Calculated properties

Formula	Space group	System	Theory	Average volume per atom [Å³/atom]
HfZrS2Se2	Pm	+1.6% uniaxial strain along [010]	PET-OMat-S+D3(BJ) (machine-learned potential)	23.2